First-principles data

Task: estimate the PET-OMAD-S (machine-learned potential) result for Pb<sub>2</sub>Sn<sub>2</sub>TeSe<sub>3</sub> (space group Cm) (remark: doubtful: it includes the strain energy of another functional's geometry).
Answer: energy relative to the composition-weighted average of PbSnSe<sub>2</sub> and PbSnTe<sub>2</sub> in their P21/m forms 27.28 meV per atom